Simulation summary

Ag8Ge in No. 12 | DFT (PBEsol) (remark: doubtful) | density of states within about 0.4 eV of the Fermi level 0.256 states/eV per atom